DFT results

Al7CCl12 [R-3], at 8 GPa by PET-OMAD-S (machine-learned potential) -> volume 17.1 Å³ per atom
TiMoSi4 [Amm2] by revTPSS -> density of states within about 0.2 eV of the Fermi level 0.572 states/eV per atom
TaMoN [P4/nmm] by r²SCAN -> density of states within about 0.2 eV of the Fermi level 0.252 states/eV per atom
C5Ge [P3m1] by r²SCAN -> hole mass (harmonic mean over directions) 0.434 m_e
Bi2O5 [Cmmm] by MACE-MPA-0 (machine-learned potential) -> energy of formation -0.75 eV per atom
B1 CTi, +1% biaxial strain in the (111) plane by PBE -> density of states at the Fermi level 0.155 states/eV per atom, energy relative to the unstrained cell 3.327 meV/atom, mean in-plane stress, positive in tension 5.154 GPa
MoP3TaW [Amm2] by r²SCAN -> energy of formation -0.70 eV per atom
WTe2, sheet by PBE -> electron affinity 3.59 eV